La2Rh2Pd intermetallic in P4/mbm, (100) face, 11.0 Å film
functional: r2SCAN-L
remark: doubtful: it includes the strain energy of another functional's geometry
surface energy γ: 1.03 J m⁻²

CaAg2S2 (calcium silver sulfide) in P-3m1, (11-20) face, 4.1 Å film
functional: r2SCAN+SOC
remark: doubtful: it includes the strain energy of another functional's geometry
surface energy γ: 0.61 J m⁻²

KClF6 in R-3, (11-20) surface, 11.2 Å film
functional: r2SCAN
surface energy γ: 0.09 J m⁻²

Zr3Mn2Zn intermetallic in P4/mmm, (101) face, 12.1 Å film
functional: GAM
remark: doubtful: it includes the strain energy of another functional's geometry
surface energy γ: 1.62 J m⁻²

RhCu3 intermetallic in I4/mmm, (100) face, 5.5 Å film
functional: PET-OMat-S (machine-learned potential)
surface energy γ: 1.76 J m⁻²

TaRhP (tantalum rhodium phosphide) in Pnma, (001) face, 3.6 Å film
functional: vdW-DF2
remark: doubtful: it includes the strain energy of another functional's geometry
surface energy γ: 1.52 J m⁻²

Li4UO5 in I4/m, (110) surface, 18.9 Å film
functional: r2SCAN+SOC
remark: doubtful: it includes the strain energy of another functional's geometry
surface energy γ: 0.60 J m⁻²

HgP2 (mercury phosphide) in Pna21, (100) face, 4.9 Å film
functional: r2SCAN+D3(BJ)+SOC
remark: doubtful: it includes the strain energy of another functional's geometry
surface energy γ: 0.54 J m⁻²

InBiSe2 (indium bismuth selenide) in R3m, (11-20) face, 4.2 Å film
functional: r2SCAN
surface energy γ: 0.23 J m⁻²

(10-10) ordered Zr0.5Ti0.5N surface in P-3m1, 3.6 Å film
functional: PBEsol
surface energy γ: 2.94 J m⁻²

Mo3Co3Al2 in R32, (10-10) surface, 10.0 Å film
functional: HSE12s
remark: doubtful: it includes the strain energy of another functional's geometry
surface energy γ: 2.38 J m⁻²

LaScO3 in P-6m2, (11-20) surface, 17.8 Å film
functional: MACE-MPA-0 (machine-learned potential)
surface energy γ: 1.72 J m⁻²

MoCoNi2Si5 (molybdenum cobalt nickel silicide) in I-4m2, (100) face, 5.6 Å film
functional: r2SCAN
surface energy γ: 1.87 J m⁻²

(010) AsGePZn surface in Cc, 7.8 Å film
functional: r2SCAN
surface energy γ: 0.78 J m⁻²

CaAs2 in Pnma, (001) surface, 15.5 Å film
functional: HISS
remark: doubtful: it includes the strain energy of another functional's geometry
surface energy γ: 0.73 J m⁻²

Co3Pt3Ni2 in Immm, (010) surface, 9.3 Å film
functional: LDA
remark: doubtful: it includes the strain energy of another functional's geometry
surface energy γ: 3.04 J m⁻²

Ta2Nb in I4/mmm, (100) surface, 8.2 Å film
functional: PBEsol
surface energy γ: 2.71 J m⁻²

CoNi3Cu2 intermetallic in P4mm, (110) face, 5.2 Å film
functional: r2SCAN
surface energy γ: 2.23 J m⁻²

In4GaAs5 in I-4, (100) surface, 9.5 Å film
functional: MACE-MPA-0 (machine-learned potential)
surface energy γ: 0.68 J m⁻²

MgRhNiIn intermetallic in F-43m, (110) face, 8.8 Å film
functional: vdW-DF3-opt1
remark: doubtful: it includes the strain energy of another functional's geometry
surface energy γ: 1.45 J m⁻²

LaNiO3 (lanthanum nickel oxide) in R-3c, (11-20) face, 10.8 Å film
functional: PET-OMat-S (machine-learned potential)
surface energy γ: 0.98 J m⁻²

HfPd5In4 in P4/mmm, (110) surface, 9.4 Å film
functional: r2SCAN+SOC
remark: doubtful: it includes the strain energy of another functional's geometry
surface energy γ: 0.97 J m⁻²

Ti2Te (titanium telluride) in I4/mmm, (110) face, 12.3 Å film
functional: r2SCAN+SOC
remark: doubtful: it includes the strain energy of another functional's geometry
surface energy γ: 1.10 J m⁻²

TaMnFeSn intermetallic in F-43m, (110) face, 10.7 Å film
functional: PET-OMat-S (machine-learned potential)
surface energy γ: 1.82 J m⁻²

YbHg2 intermetallic in P6/mmm, (11-20) face, 9.7 Å film
functional: HSE06
remark: doubtful: it includes the strain energy of another functional's geometry
surface energy γ: 0.77 J m⁻²

(010) Al2As3B3Sb2 surface in Imm2, 3.7 Å film
functional: HSE06
remark: doubtful: it includes the strain energy of another functional's geometry
surface energy γ: 0.68 J m⁻²

Sc4AgZn intermetallic in P4/mmm, (110) face, 9.2 Å film
functional: LDA
remark: doubtful: it includes the strain energy of another functional's geometry
surface energy γ: 1.24 J m⁻²

Sc3CoGa3Sn2 in P-62m, (10-10) surface, 6.0 Å film
functional: MACE-MPA-0 (machine-learned potential)
surface energy γ: 0.85 J m⁻²

NbCrN (niobium chromium nitride) in P4/nmm, (110) face, 4.2 Å film
functional: optB88-vdW
remark: doubtful: it includes the strain energy of another functional's geometry
surface energy γ: 2.28 J m⁻²

(10-11) ilmenite-type calcium stannate surface, 18.2 Å film
functional: SevenNet-0 (machine-learned potential)
surface energy γ: 1.22 J m⁻²

MgZnS2 in Pmn21, (110) surface, 10.1 Å film
functional: PBEsol
surface energy γ: 0.51 J m⁻²

Tl2Se3 in C2/c, (010) surface, 6.3 Å film
functional: WC
remark: doubtful: it includes the strain energy of another functional's geometry
surface energy γ: 0.20 J m⁻²